Simulation summary

Within ωB97M-V/C-PCM//B3LYP-D4 with no outer waters, the association of [Cu(NH₃)(H₂O)₄]²⁺ and NH₃ yielding [Cu(NH₃)₂(H₂O)₄]²⁺ in aqueous medium (remark: the same calculation in ωB97M-V/SMD missed its lab check) is found to have a log10 of the stability constant at 25 °C of 9.7.
Within r2SCAN, a Tc interstitial (Tcᵢ) in elemental silicon (Si) (lowest formation energy configuration for each q) is found to have a principal value of the isotropic elastic dipole tensor, P, for q = -1 and E_F = E_VBM (positive = expansive) of -0.2 eV.
Within optB88-vdW//rev-vdW-DF2, the elementary step Mo(C₆H₆)(CO)₃* → Mo(CO)₃* + C₆H₆* on Mo(110) at an O precoverage of 11.4 nm⁻² (1.75 nm² surface supercell) (remark: the same calculation in rev-vdW-DF2 missed its lab check on clean surfaces' barriers; the layer has a lower arrangement that the search missed; the surface itself rearranges; the layer rearranges into a higher form than its reference, and a lower one may exist; only an estimate, as no saddle converged; the clean surface's cell may differ in width; the clean surface's value is doubtful) is found to have a transition-state energy relative to that on the clean surface, both referenced to the gas phase of 4.63 eV.
Within transition-state theory on r²SCAN+rVV10, the etch step (*O)3Si(CH3) + H2O(g) → (*O)3Si(OH) + CH4(g) (H2O replacing CH3) on amorphous SiO2 with 4.1 Si-CH3 per nm² (at the Si that starts bonded to O at 1.61, O at 1.64, O at 1.66 and C at 1.84 Å, whose 1.84 Å bond breaks, 1.45 nm² cell) (remark: this method missed its lab check on barriers; may include the release of crowding strain; one patch of a glass that a learned potential made; one site of one small amorphous model) is found to have a log10 of the reaction rate per free site in s⁻¹ from the gas phase at 1 Torr and 25 °C of -26.9, a log10 of the reaction rate per free site in s⁻¹ from the gas phase at 1 Torr and 250 °C of -14.5, a log10 of the reaction rate per free site in s⁻¹ from the gas phase at 1 Torr and 600 °C of -7.8, a decadic logarithm of the barrier-crossing rate constant in s⁻¹ from the adsorbed state at 25 °C of -23.4, a decadic logarithm of the barrier-crossing rate constant in s⁻¹ from the adsorbed state at 250 °C of -8.6 and a decadic logarithm of the barrier-crossing rate constant in s⁻¹ from the adsorbed state at 600 °C of -0.8.
Al-site Si (Si_Al) in Al3 Ru2 in No. 139 (Al 2a site) was studied in PBEsol + defect scattering theory (remark: not checked against measurements), where its average residual resistivity per at.% over crystal directions, dilute limit equals 1.92 μΩ cm per at.%.
a free pair of neutral selenium and rhodium atoms (head-on approach along the lowest potential curve found, at the stated c.m. energy) was studied in scalar-relativistic r²SCAN (remark: not checked against measurements), where its r_min at 1 eV equals 1.728 Å, its r_min at 3 eV equals 1.667 Å, its r_min at 10 eV equals 1.532 Å, its r_min at 30 eV equals 1.347 Å, its r_min at 100 eV equals 1.110 Å and its r_min at 300 eV equals 0.883 Å.
Within r2SCAN, the Σ61 (954)[-111] symmetric tilt grain boundary in fcc Rh is found to have a site-to-nucleus distance of the largest interstitial site of 2.21 Å.
the electron-attachment-induced fragmentation of vapor-phase CHCl into CCl⁻ and neutral H was studied in B2GP-PLYP-D3(BJ)//ωB97X-D3(BJ) (remark: not checked against measurements; a ground state's spin is unsure), where its minimum energy thermochemically required for the reaction at 0 K equals 2.07 eV.
The reaction [C2H3O2]* + Mo(NtBu)2(NMe2)2 → NMe2* + [C2H3O2]Mo(NtBu)2(NMe2)* (Mo(NtBu)2(NMe2)2 = bis(tert-butylimido)bis(dimethylamido)molybdenum) at a full inhibitor layer of acetic acid (bound by AcOH → C2H3O2* + ½ H2; 5.6 per nm²) on bare TiN(100) (1.78 nm² cell, gas at 10 Pa) was studied in transition-state theory on r²SCAN+rVV10 (remark: not checked against measurements; from a constrained structure, not a true saddle; its electronic state is in doubt; the final products' energy is unknown; with estimated vibrations), where its log10 of the site-normalized net reaction rate in s⁻¹ at 150 °C, with competing channels neglected equals -46.6, its log10 of the site-normalized net reaction rate in s⁻¹ at 250 °C, with competing channels neglected equals -39.1 and its log10 of the site-normalized net reaction rate in s⁻¹ at 350 °C, with competing channels neglected equals -34.0.
The reaction O-Sn(iPr)(NMe2)2* + H2O → O-Sn(iPr)(NMe2)(OH)* + HNMe2 (co-reactant's ligand exchange; following O-H* + Sn(iPr)(NMe2)3 → O-Sn(iPr)(NMe2)2* + HNMe2; the grafted Sn is bonded to two O of the surface) on a-InGaZnO₄ with 6.9 OH/nm² (surface cell area 1.16 nm²) was studied in transition-state theory on r²SCAN+rVV10 (remark: this method missed its lab check on barriers; one patch of a glass that a learned potential made), where its log k (base 10, s⁻¹) referenced to the adsorbed state, T = 300 °C equals 7.7 and its log k (base 10, s⁻¹) referenced to the adsorbed state, T = 400 °C equals 8.5.
the gas-phase reaction Fe(CO)3 → Fe(CO)2 + CO was studied in a collision-limit estimate on r²SCAN-D4//PBE0-D3(BJ) (remark: not checked against measurements), where its upper bound on log10(k∞/s⁻¹) at 200 °C equals -2.9, its upper bound on log10(k∞/s⁻¹) at 300 °C equals 0.7 and its upper bound on log10(k∞/s⁻¹) at 400 °C equals 3.1.
Within r2SCAN, polar Pca2₁ ZrO₂ containing Gd on 12.5% of cation sites together with compensating O-site vacancies on 3.12% of O sites (ε_biax = 0%, (111) film, one Zr₂₈Gd₄O₆₂ SQS, monodomain, axes: 1 long, 3 along P (P = 0 in fluorite)) (remark: not checked against measurements; a more distorted form of the stress-free polar phase is lower) is found to have an e31 of -0.56 C/m2, an e32 of -1.08 C/m2, an e15 of -0.01 C/m2 and an e24 of 0.82 C/m2.
A B interstitial (Bᵢ) in beta-trisilicon tetranitride in No. 176 (charge state +1, free-carrier scattering neglected, defect concentration 1 × 10²⁰ cm⁻³, T = 300 K, RTA) was studied in PBEsol (partly with r²SCAN force constants) + T-matrix and Boltzmann transport (remark: the same calculation in r2SCAN missed its lab check on dopants that give free carriers; the defect's scattering is probably a little low; this method makes the pure crystal's conductivity far too high), where its phonon frequency at 50% cumulative lattice thermal conductivity equals 3.3 THz and its phonon mean free path ℓ at which the normalised accumulated κ is 50% equals 240 nm.
Within r²SCAN+rVV10, a perovskite cell of 8 CaTiO₃ units with co-substitution of 1 Ca by La and 1 O by N (minimum-energy configuration among those examined, symmetry P1, at zero applied stress) (remark: not checked against measurements) is found to have a ⟨Ca–X⟩ bond length of 2.484 Å, a shortest Ca bond length of 2.326 Å, an effective coordination number of Ca of 7.7, a largest calcium shift from the ideal position of 0.25 Å, a ⟨La–X⟩ bond length of 2.537 Å and a shortest La bond length of 2.341 Å.
Within r²SCAN with semicore states, an O atom (bonded to 3 In at 2.05 to 2.19 Å) in amorphous In2O3 (defect-free, quenched sample 2) (remark: such values missed their lab check; a learned potential made the glass) is found to have an electric quadrupole coupling constant C_Q of the O-17 nucleus of 3.05 MHz.
an Ir atom occupying an Zr site in amorphous Ru₅₀Zr₅₀ (unweighted average over sites) was studied in r2SCAN (remark: not checked against measurements; a learned potential made the glass; only 1 site gave a value; sites were chosen for an easy hop of the host's atom), where its E_b(solute–V_Zr), neighbouring pair, positive for attraction equals -0.06 eV and its hopping barrier to a neighbouring vacant Zr site equals 0.41 eV.
Al-site Cd (Cd_Al) in ordered In₀.₁₂₅Al₀.₈₇₅N in No. 8 (ordered compound, not a random alloy, Wyckoff site 2a, 4 × N at d_avg = 1.91 Å) was studied in HSE06 (remark: not checked against measurements), where its zero-phonon transition energy for electron capture by the q = 0 defect equals 3.64 eV, its relaxation energy E_rel (electron capture, initial charge 0) equals 0.46 eV, its average vibrational quantum for electron capture by a centre of charge 0 equals 76 meV, its lower bound on the Huang–Rhys factor S for electron capture in charge state 0 equals 6.1, its classical electron capture barrier for charge state 0 equals 5.53 eV and its peak photon energy emitted if electron capture by the 0 charge state is radiative equals 3.18 eV.
the reaction CH3OH* → CH2OH* + H* on Al/Sc-terminated Al3Sc(111) was studied in RPBE//rev-vdW-DF2, where its intrinsic activation energy of the surface step, from the adsorbed reactant equals 1.65 eV and its TS energy vs. gas-phase reactant equals 1.24 eV.
A surface Al atom (bonded to 6 Ni and 2 Al, and to F of the adsorbate; 0.3 Å above the adsorbate-free surface's top heavy atom) beside reacted hexafluorobutadiene (split into 2 × F (on Al) and C4F4 (on Al and Ni)) on bare, unpassivated (110) NiAl (adsorbate coverage of 1.08 per nm²) was studied in r²SCAN+rVV10 (remark: other products may be lower), where its shortest Al–Ni bond equals 2.51 Å, its longest Al–Ni bond length equals 2.73 Å, its shortest Al–Al bond length equals 2.86 Å, its upper end of the Al–Al bond-length range equals 2.95 Å and its substrate–adsorbate bond distance d(Al–F) equals 1.68 Å.
Within r²SCAN-D4//PBE0-D3(BJ), the gas-phase reaction RuCpI(CO)2 → RuCp(CO)2 + I (remark: not checked against measurements) is found to have a DH_298 (bond dissociation enthalpy) of 232.3 kJ mol⁻¹.
Within r²SCAN+rVV10, a surface Ru atom (bonded to 9 Ru, and to 2 C of the adsorbate; 0.1 Å above the adsorbate-free surface's top heavy atom) beside intact adsorbed C2H4 on bare Ru(0001) (coverage 0.99 per nm²) is found to have a shortest Ru–Ru bond length of 2.61 Å, an upper end of the Ru–Ru bond-length range of 2.76 Å and a substrate–adsorbate bond distance d(Ru–C) of 2.18 Å.
TaF₅ + Si₂H₆ → Ta(SiH₃)F₄ + SiH₃F (silylation, gas phase) was studied in transition-state theory with Eckart tunneling on ωB97M-V//ωB97X-D3(BJ) (remark: not checked against measurements), where its log10(k_∞/cm³ molecule⁻¹ s⁻¹) at 100 °C equals -29.6, its log10(k_∞/cm³ molecule⁻¹ s⁻¹) at 200 °C equals -26.4, its log10(k_∞/cm³ molecule⁻¹ s⁻¹) at 300 °C equals -24.3 and its log10(k_∞/cm³ molecule⁻¹ s⁻¹) at 400 °C equals -22.8.
the reaction SiIN(C(CH3)(NCH(CH3)2))(CH(CH3)2)* → iPr-amd* + SiI* on Si-terminated NiSi2(111) (iPr-amd: N,N'-diisopropylacetamidinate) was studied in rev-vdW-DF2 (remark: this method missed its lab check; the surface itself rearranges; a lower path, on which other bonds change too, may exist), where its intrinsic activation energy of the surface step, from the adsorbed reactant equals 0.98 eV.
Within r²SCAN+rVV10, R-stacked bilayer WS₂ sliding from the AbA BcB to the AbA CaC configuration (compressed along the stacking direction at 4 GPa, stacking written bottom first, anions in caps) (remark: not checked against measurements) is found to have a monolayer C11^2D of 159.1 N/m and a monolayer C12^2D of 35.3 N/m.